Simulation summary

PW91 gives InCu$_3$O$_2$ (R$\bar{3}$m, No. 166) (+3.6% (0001) biaxial strain) a volume of 16.8 Å³/atom.